Computed values

r2SCAN+U run on NbNiO4 (space group No. 13) finished: calculated density = 5.76 g/cc
DFT (r2SCAN) run on NaBPO4F (space group P21) finished: calculated density = 2.28 g/cc, E_hull (compound itself excluded from the hull) = 15 meV atom⁻¹, cohesive energy (E_coh) = 5.43 eV/atom
r2SCAN+U run on CuTiF6 (space group P21/c) finished: calculated density = 3.67 g/cc, E_hull (compound itself excluded from the hull) = 101 meV atom⁻¹, Fermi-level density of states = 0.11 per eV per atom
r2SCAN+rVV10 run on BaCuN (space group C2/c) finished: calculated density = 5.86 g/cc, E_hull (compound itself excluded from the hull) = -29 meV atom⁻¹, cohesive energy (E_coh) = 4.24 eV/atom